First-principles data

compound, symmetry, system, functional, remark, result
TiSi2, Fddd, "free-standing 1.24 nm thick (010) film, with a the shortest axis and c the longest, 18 atomic layers, both faces Si-terminated and cut 0.72 Å above the next Ti layer, with 4.9 F atoms/nm² adsorbed in an ordered layer on the top face, 300 K, current along [100]", r²SCAN, not checked against measurements, ballistic conductance divided by width (Gb/W) 6.91 G₀/nm; Sharvin conductance per unit area 0.433 ×10¹⁵ S/m²; ratio of ballistic conductance per cross-sectional area to that of the bulk 0.648; conductivity normalised by its bulk value at the same constant τ 0.432; ballistic conductance relative to the clean film along the same crystal direction 0.749
F-modified Al(100) (9.4 F nm⁻² added to the bare surface), -, "recoil ejection of F from the surface, outermost F coordinated to 1 Al of the surface, kicked straight out along the normal, lateral cell area 1.27 nm², 0 K", PBEsol on r2SCAN geometries, the same calculation in r2SCAN missed its lab check on differences between elements' cohesive energies, frozen-geometry removal energy E_rem of neutral F 7.35 eV
Q³ α-cristobalite SiO2(101) surface (4.9 SiOH nm⁻²), -, "band of the rock of CH3 bonded to N (mixed with the antisymmetric N-C stretch of CH3 bonded to N; the 3rd highest in wavenumber of 3 such; 6 modes per cell) at the reacting site after the step Mg-O-H* + Hf(NMe2)4 → Mg-O-Hf(NMe2)3* + HNMe2 (earlier: MgCp2 binds at O-H and loses Cp as CpH, then H2O replaces the grafted group's Cp with OH, releasing CpH), cell area 1.6 nm²", GGA-PBEsol, such values missed their lab check in r2SCAN+rVV10; the product may have lower forms, harmonic freq. (intensity-weighted avg.) 1037 cm^-1
Ga2O3 in the amorphous state, -, "Ga atom (bonded to 5 O; 3.12 Å from the defect) at an O vacancy (charge 0; the missing O was bonded to 3 Ga; nearest metals Ga at 1.6 Å, Ga at 1.6 Å, Ga at 2.7 Å, Ga at 3.1 Å and Ga at 3.6 Å)", r²SCAN, not checked against measurements; a learned potential made the glass; with the core hole its sign may differ, "Ga 1s binding energy shift in the initial-state approximation, relative to the Ga mean in the pristine film -0.12 eV; defect-induced initial-state shift in the Ga 1s binding energy of the same atom -0.05 eV"
3C-silicon carbide, #216, "Fe_{Si} defect, 3C polytype, charge +2, spin 1, about Td symmetry, nucleus: Si with 4 C at 1.88 to 1.89 Å, 4.37 Å from the atom with the most spin, mean of 6 alike", DD-PBE0 on HSE06 geometries, may be spin-contaminated; the isotropic part lacks core polarization, Fermi-contact hyperfine coupling a for silicon-29 -0.60 MHz; anisotropic ²⁹Si hyperfine constant b (A∥ = a + 2b) -0.24 MHz
zinc-blende indium arsenide, #216, "Gd_{In} defect, charge state q = 0", HSE, -, distance between Gd and its 4 nearest As neighbours 2.77 Å; k_stretch(Gd–As) for the 4 nearest As atoms 6.1 eV/Å²
baddeleyite-type hafnium oxide, -, "(Sc_{Hf}–Y_{Hf}) defect complex, in the q = 0 charge state", r²SCAN, "such values missed their lab check, which had only other elements", initial-state Hf 4f core-level binding energy shift relative to the pristine crystal for an atom 3.9 Å from the defect center -0.09 eV; initial-state Hf 4f core-level binding energy shift relative to the pristine crystal for an atom 4.4 Å from the defect center -0.14 eV
a free-standing (001) film of 6 cation layers cut from polar orthorhombic (Pca21) Hf0.5Zr0.5O2, -, "polar axis c, Hf and Zr in alternate planes, 1×2 cell, with 2 × (OH⁻ added on the positive face and H⁺ added on the negative face), doped with 1 Ca for Hf and 1 O vacancy per 53 Å² cell, dopants in the outermost cation layer at the polarization's negative face", one-shot HSE06 on r2SCAN+rVV10 orbitals and geometries, not checked against measurements; sensitive to the arrangement of H; the k-mesh can miss a band edge, ionization energy I at the face with positive polarization charge 7.45 eV; ionization energy of the negative polar surface 7.30 eV; electron affinity χ of the positively poled surface 2.20 eV; E_vac − E_CBM at the negative polar face 2.05 eV; calculated bandgap energy (counting any surface states) 5.25 eV